DFT results

With r2SCAN, we obtain for a free-standing 3 nm thick (010) film of NiSi [Pnma] (thickness: 18 atomic layers, top-side adsorbate: ordered N at 3.5 atoms/nm², temperature: 300 K, transport direction: [100], partitioning: atomic-sphere projection) a share of the ballistic conductance (on the adsorbed N) of 0.4 %, a share of the ballistic conductance (layer 1 from the top, Ni/Si) of 4.6 %, a share of the ballistic conductance (layer 2 from the top, Ni/Si) of 4.8 %, a share of the ballistic conductance (layer 3 from the top, Ni/Si) of 5.1 %, a share of the ballistic conductance (layer 4 from the top, Ni/Si) of 5.2 % and a share of the ballistic conductance (layer 5 from the top, Ni/Si) of 5.4 %. With r2SCAN, we obtain for a free-standing 1.53 nm thick (111) film of Al2Sc [Fd-3m] (conduction along [10-1] at 300 K, partitioned by atomic-sphere projection weights, slab of 13 atomic layers cleaved to leave Al 1.64 Å above the underlying Sc plane on each face) a share of the ballistic conductance (layer 7 from the top, Al) of 1.1 %. Calculations on a free-standing 1.07 nm thick (10-11) film of VSi2 [P6222] (23 atomic planes, both surfaces truncated at the Si plane 0.60 Å above the next Si plane, current in the [1-210] direction at 300 K, site-projected within atomic spheres) with r2SCAN (remark: magnetic here, unlike the bulk, perhaps spuriously; functionals differ widely on its moments) yield a share of the ballistic conductance (layer 19 from the top, V) of 9.9 %, a share of the ballistic conductance (layer 20 from the top, V/Si) of 11.2 %, a share of the ballistic conductance (layer 21 from the top, Si) of 1.8 %, a share of the ballistic conductance (layer 22 from the top, Si) of 2.3 % and a share of the ballistic conductance (layer 23 from the top, Si) of 1.2 %. Calculations on a free-standing 1.12 nm thick (101) film of CuAl2 [I4/mcm] (18 atomic planes, both surfaces ending in Al 0.34 Å above the adjacent Cu plane as cut, ordered F overlayer adsorbed on the upper surface at 4.3 atoms nm⁻², current in the [1-1-1] direction at 300 K, from atomic-sphere projections) with r2SCAN yield a share of the ballistic conductance (layer 12 from the top, Al) of 3.9 %, a share of the ballistic conductance (layer 13 from the top, Al) of 3.1 %, a share of the ballistic conductance (layer 14 from the top, Cu) of 8.7 %, a share of the ballistic conductance (layer 15 from the top, Al) of 3.4 %, a share of the ballistic conductance (layer 16 from the top, Al) of 3.2 % and a share of the ballistic conductance (layer 17 from the top, Cu) of 8.2 %. With r2SCAN, we obtain for a free-standing 2.94 nm thick (0001) film of Ta2N [P-3m1] (conduction along [11-20] at 300 K, partitioned by atomic-sphere projection weights, slab of 18 atomic layers cleaved to leave Ta 1.26 Å above the underlying N plane on each face) a share of the ballistic conductance (layer 7 from the top, Ta) of 8.8 %, a share of the ballistic conductance (layer 8 from the top, N) of 1.2 % and a share of the ballistic conductance (layer 9 from the top, Ta) of 8.0 %. With r2SCAN, we obtain for a free-standing 0.99 nm diameter [010] nanowire of PdSi [Pnma] (18-atom Pd9Si9 repeat unit, axial transport at 300 K, atomic-sphere projection) a share of the ballistic conductance (on the undercoordinated atoms) of 82.0 %.